Calculated properties

Calculations on Cl on O's site in amorphous In-Zn oxide (In:Zn = 5:1) (mean over sites, Fermi level at the conduction band minimum, against ½Cl2 and ½O2) with HISS (remark: a learned potential made the glass; not checked against measurements; some sites trap no further electrons) yield a formation energy of the defect in the +1 charge state of 1.24 eV.
With RPBE//rev-vdW-DF2, we obtain for CH2NH2 adsorbed on the Al/Ni-terminated NiAl(110) surface (remark: the same calculation in rev-vdW-DF2 missed its lab check) an E_form (ref. CH4(g), NH3(g), H2(g)) of 1.70 eV.
Calculations on adsorbed Mo(HCl)(NH)Cl2 on β-phase Mo2N(001) with a mixed Mo–N termination with rev-vdW-DF2 (remark: this method missed its lab check; some starts fell apart, so it may be short-lived) yield a formation energy ΔE_f with respect to solid molybdenum and gaseous HCl, NH3 and H2 of -3.67 eV.
With HSE, we obtain for an O vacancy near the interface of SiO2 on Si0.75Ge0.25(110) strained to Si (3.4 Å into the amorphous SiO2 from interface 2, at a site bonded to 2 Si, Fermi level at the VBM of Si0.75Ge0.25, against O2 molecules) (remark: one site in one model; probably a metastable form; not checked against measurements) a formation energy, charge state +1 of 6.54 eV.
With HISS, we obtain for oxygen interstitial in low-density a-InGaZnO4 with a density of 5.24 g cm⁻³ (at a site where it rests at charge 0 as a peroxide ion, with O bonded to Ga at 1.87 Å, Zn at 2.11 Å, and O bonded to Ga at 1.91 Å, In at 2.54 Å, Fermi level at the conduction band minimum, against ½O2) (remark: a learned potential made the glass; not checked against measurements, and a related check on crystals missed; a single hole may be bound too weakly; one site in one model; a lower form of another sort isn't counted) a formation energy of the defect in the -1 charge state of 0.12 eV.
With HSE, we obtain for holes self-trapped as a peroxide in the +2 charge state in amorphous indium zinc oxide (In:Zn atomic ratio 1:2) (on atoms within a few Å of an O site at the top of the valence band, originally bonded to Zn at 1.92 Å, Zn at 1.94 Å, In at 2.09 Å, Zn at 2.10 Å, Fermi level at the conduction band minimum, against the perfect film) (remark: a learned potential made the glass; not checked against measurements, and a related check on crystals missed; one site in one model) a formation energy of the defect in the +2 charge state of 2.87 eV.
With HISS, we obtain for O-site F in amorphous In-Ga mixed oxide ([In]:[Ga] = 3:1) (on O site, pre-defect bond distances 2.01 Å to Ga and 2.07/2.08/2.28 Å to In, E_C − E_F = 0, w.r.t. ½F2 and ½O2) (remark: a learned potential made the glass; not checked against measurements; one site in one model) a formation energy of the defect in the +1 charge state of -0.59 eV.
Calculations on an N vacancy near the interface of SiO2 on Si3N4 (1.1 Å into the amorphous Si3N4 from interface 2, at a site bonded to 3 Si, Fermi level at the VBM of amorphous Si3N4, against N2 molecules) with HISS (remark: one site in one model; the defect moves or rebonds away from this site; not checked against measurements) yield a formation energy, charge state +1 of 0.67 eV, a formation energy, charge state 0 of 3.46 eV and a formation energy, charge state -1 of 6.78 eV.
Calculations on cyclo-CCCHCHCH adsorbed on the Co/Si-terminated CoSi(100) surface with rev-vdW-DF2 (remark: this method missed its lab check) yield a ΔE_f [CH4(g)/H2(g) reference] of 6.13 eV.
Calculations on SiN(C(CH3)(NCH(CH3)2))(CH(CH3)2) adsorbed on Si-terminated CoSi2(111) with RPBE//rev-vdW-DF2 (remark: the same calculation in rev-vdW-DF2 missed its lab check) yield a ΔE_form (ref. CH4(g), NH3(g), SiH4(g), H2(g)) of 7.48 eV.
With RPBE//rev-vdW-DF2, we obtain for the CH2NHC adsorbate on Ir(111) (remark: the same calculation in rev-vdW-DF2 missed its lab check) an E_form (ref. CH4(g), NH3(g), H2(g)) of 3.29 eV.
Calculations on the Mo(C2H5) adsorbate on Mo(110) with rev-vdW-DF2 (remark: this method missed its lab check) yield an E_form (ref. Mo(s), CH4(g), H2(g)) of 1.88 eV.
With RPBE//rev-vdW-DF2, we obtain for the SiF3 adsorbate on Ru(0001) (remark: the same calculation in rev-vdW-DF2 missed its lab check) an E_form (ref. HF(g), SiH4(g), H2(g)) of -3.93 eV.
With r2SCAN+rVV10//rev-vdW-DF2, we obtain for Al(hfac) adsorbed on Cu(111) (hfac: hexafluoroacetylacetonate) (remark: the same calculation in rev-vdW-DF2 missed its lab check) an E_form (ref. Al(s), H2O(g), CH4(g), HF(g), H2(g)) of 8.05 eV.
Calculations on Cl on O's site in amorphous In2O3 (at an O site originally bonded to In at 2.05 Å, In at 2.11 Å, In at 2.20 Å, In at 2.23 Å, Fermi level at the conduction band minimum, against ½Cl2 and ½O2) with r²SCAN (remark: a learned potential made the glass; not checked against measurements; one site in one model; the ion has left its site, so it's more like an interstitial near a neutral vacancy; in a larger cell the conduction band may take its electrons) yield a formation energy of the defect in the -1 charge state of 4.09 eV.
With r²SCAN, we obtain for a single O vacancy in the near-interface region of an amorphous Al2O3/(-201)-oriented β-Ga2O3 structure (5.4 Å into the amorphous Al2O3 from interface 2, at a site bonded to 3 Al, Fermi level at the VBM of β-Ga2O3, against O2 molecules) (remark: one site in one model; not converged with the cell's size; a lower structure may be missing; not checked against measurements) a formation energy, charge state +2 of -0.45 eV.
Calculations on Zr(CH3)Cp adsorbed on Si-terminated ZrSi2(021) (axes c < a < b) with rev-vdW-DF2 (remark: this method missed its lab check) yield an E_form (ref. Zr(s), CH4(g), H2(g)) of 3.50 eV.
With RPBE//rev-vdW-DF2, we obtain for the AlH3Br adsorbate on W(110) (remark: the same calculation in rev-vdW-DF2 missed its lab check) an E_form (ref. Al(s), HBr(g), H2(g)) of -3.50 eV.
Calculations on CH3CH2CH2CH2 adsorbed on Ni/Si-terminated NiSi(010) (axes b < a < c) with rev-vdW-DF2 (remark: this method missed its lab check) yield a ΔE_f [CH4(g)/H2(g) reference] of 1.43 eV.
Calculations on the RhO adsorbate on Rh(111) with rev-vdW-DF2 (remark: this method missed its lab check) yield an E_form (ref. Rh(s), H2O(g), H2(g)) of 2.04 eV.
With optB88-vdW//rev-vdW-DF2, we obtain for CoH(PF2)(PF3)2 adsorbed on the Al/Co-terminated CoAl(110) surface (remark: the same calculation in rev-vdW-DF2 missed its lab check; the program warned about an electronic state; some starts fell apart, so it may be short-lived) a formation energy ΔE_f with respect to solid cobalt and gaseous HF, PH3 and H2 of -8.40 eV.
Calculations on interstitial F in amorphous In-Ga-Zn oxide (In:Ga:Zn = 2:2:1) (at a site where it rests at charge -1 as a fluoride ion, with F bonded to In at 2.19 Å, Ga at 2.21 Å, In at 2.21 Å, Fermi level at the conduction band minimum, against ½F2) with r²SCAN (remark: a learned potential made the glass; not checked against measurements; one site in one model) yield a formation energy of the defect in the -1 charge state of -3.06 eV.
Calculations on Al(N(CH3)2)2Cp adsorbed on Al-terminated Al3Ta(110) with optB88-vdW//rev-vdW-DF2 (remark: the same calculation in rev-vdW-DF2 missed its lab check) yield a formation energy referenced to the free CpAl(N(CH3)2)2 molecule of -3.08 eV and a formation energy ΔE_f with respect to solid aluminum and gaseous CH4, NH3 and H2 of 5.84 eV.
With HSE, we obtain for Cl interstitial in amorphous In-Ga-Zn-O (In:Ga:Zn = 3:2:1) (site optimized at q = -1 to chloride, Cl bound to Ga, In and In neighbors at 2.44, 2.55 and 2.69 Å respectively, ε_F at the CBM, Cl chemical potential from ½Cl2) (remark: a learned potential made the glass; not checked against measurements; one site in one model) a formation energy of the defect in the -1 charge state of -0.19 eV.
Calculations on CH2OH(ads) on NbSi2(10-12) with Si termination with rev-vdW-DF2 (remark: this method missed its lab check) yield an E_form (ref. CH4(g), H2O(g), H2(g)) of 0.64 eV.
Calculations on interstitial H atom in the vicinity of the a-HfO2/a-In3GaZn2O8 interface (amorphous In3GaZn2O8 layer, 0.8 Å away from interface 2, bonded to 1 oxygen when the charge is +1 and to 1 indium when it is -1, Fermi level at the top of the valence band of amorphous In3GaZn2O8, with respect to H2 molecules) with HISS (remark: one site in one model; not checked against measurements) yield a formation energy, charge state +1 of -3.50 eV and a formation energy, charge state -1 of 4.73 eV.
With HISS, we obtain for an interface-adjacent O vacancy in the Al2O3/In0.5Ga0.5As(001) heterostructure with a cation-terminated In0.5Ga0.5As surface (0.8 Å into the amorphous Al2O3 from interface 2, the lower cation-terminated (001) face of In0.5Ga0.5As against Al2O3, at a site bonded to 1 Al + 1 Ga + 1 In, Fermi level at the VBM of In0.5Ga0.5As, against O2 molecules) (remark: one site in one model; includes a wider rearrangement of the stack; not checked against measurements) a formation energy, charge state +1 of 4.57 eV, a formation energy, charge state 0 of 4.50 eV, a formation energy, charge state -1 of 5.66 eV and a formation energy, charge state -2 of 6.85 eV.
Calculations on a-InGaZnO (In:Ga:Zn = 1:1:2) with one O atom replaced by N (on O site, pre-defect bond distances 1.97 Å to Zn and 2.12/2.17/2.30 Å to In, E_C − E_F = 0, w.r.t. ½N2 and ½O2) with r²SCAN (remark: a learned potential made the glass; not checked against measurements, and a related check on crystals missed; one site in one model) yield a formation energy of the defect in the +1 charge state of 5.48 eV and a formation energy of the defect in the -1 charge state of 3.94 eV.
Calculations on an interstitial O2 molecule in amorphous In-Ga-Zn oxide (In:Ga:Zn = 1:1:4) (mean over sites beside voids, Fermi level at the conduction band minimum, against O2 gas) with HISS (remark: a learned potential made the glass; not checked against measurements, and a related check on crystals missed; without dispersion) yield a formation energy of the defect in the 0 charge state of 0.95 eV, a formation energy of the defect in the -1 charge state of -0.36 eV and a formation energy of the defect in the -2 charge state of -1.16 eV.
Calculations on F on O's site in amorphous Ga2O3 (at an O site originally bonded to Ga at 1.82 Å, Ga at 1.91 Å, Ga at 1.95 Å, Fermi level at the conduction band minimum, against ½F2 and ½O2) with HSE (remark: a learned potential made the glass; not checked against measurements; one site in one model; the ion has left its site, so it's more like an interstitial near a neutral vacancy) yield a formation energy of the defect in the -1 charge state of 0.56 eV.
Calculations on Al(CH3)Cp adsorbed on Al-terminated Al3Ti(110) with rev-vdW-DF2 (remark: this method missed its lab check) yield an E_form (ref. Al(s), CH4(g), H2(g)) of 5.24 eV.
With RPBE//rev-vdW-DF2, we obtain for iPr-amd adsorbed on Al-terminated θ-CuAl2(001) (iPr-amd: N,N'-diisopropylacetamidinate) (remark: the same calculation in rev-vdW-DF2 missed its lab check) an E_form (ref. CH4(g), NH3(g), H2(g)) of 7.70 eV.